When KNaThF6 in P-3, no. 147 is calculated with DFT (PBE), the formation energy is -3.58 eV per atom.